DFT results

DFT (r2SCAN) run on RuSi in #221, single additional Nb atom, having taken the site of one Si, which it pushed off finished: μ(Nb) = 0 μB, relaxation volume ΔV_rel = 32.6 Å3, nearest Nb–Si separation = 2.57 Å, nearest Nb–Ru separation = 2.65 Å